With PET-MAD-S 1.6 (machine-learned potential), we obtain for neutral indium on the gallium site (next to 1 N) in InGaNAs in P3m1 (vs. pure elements, 32 atoms/cell) a formation energy of 1.08 eV. Calculations on a neutral silicon vacancy (site 2 of 4) in ordered Si0.5Ge0.5 in P3m1 (32-atom supercell, Si-rich conditions) with r²SCAN (remark: doubtful: it includes the strain energy of another functional's geometry) yield a formation energy of 2.92 eV. With GGA-PBE, we obtain for a neutral O vacancy (site 2 of 3) in Ba3Zr2O7 in I4/mmm (24-atom cell, from the pure elements) a formation energy of 6.26 eV. Calculations on a neutral aluminum vacancy (site 3 of 3) in InGa2Al3N6 in P3m1 (vs. pure elements, 36 atoms/cell) with GGA-PBE (remark: doubtful) yield a formation energy of 8.55 eV. Calculations on neutral interstitial nitrogen in ScInGaN3 in Imm2 (biaxially strained by -2.4% in the (001) plane (tetragonal {001}), cell of 30 atoms, relative to the elemental phases) with TPSS (remark: doubtful: it includes the strain energy of another functional's geometry) yield a formation energy of 2.47 eV. Calculations on a neutral Ge vacancy (site 1 of 3) in Ge3Si3N8 in Pm (28-atom cell, from the pure elements) with GGA-PBE (remark: doubtful: it includes the strain energy of another functional's geometry) yield a formation energy of 8.57 eV. With GGA-PBEsol, we obtain for a neutral Si vacancy (10-fold site) in Ta5Si3 in Fmmm (32-atom cell, Si-rich) a formation energy of 4.42 eV. With MACE-MPA-0+D3(BJ) (machine-learned potential), we obtain for a neutral In vacancy (site 2 of 2) in InGaAs2 in P-4m2 (24-atom cell, from the pure elements) a formation energy of 2.44 eV. With LDA, we obtain for neutral iron on the iridium site in FeCuIr4Se8 in F-43m (vs. pure elements, 28 atoms/cell) (remark: not the ground state; doubtful: it includes the strain energy of another functional's geometry) a formation energy of 0.24 eV. Calculations on a neutral Ga vacancy (site 1 of 2) in GaAlAs2 in P1 (32-atom cell, from the pure elements) with r²SCAN yield a formation energy of 4.10 eV. Calculations on a neutral antimony vacancy (next to 1 Ga and 3 In) in CuPt-ordered In0.5Ga0.5Sb (vs. pure elements, 28 atoms/cell) with GGA-PBEsol yield a formation energy of 1.82 eV. Calculations on a neutral sodium vacancy (site 2 of 2) in Na2PS3 in C2/m (vs. pure elements, 36 atoms/cell) with GGA-PBE (remark: doubtful: it includes the strain energy of another functional's geometry) yield a formation energy of 3.00 eV.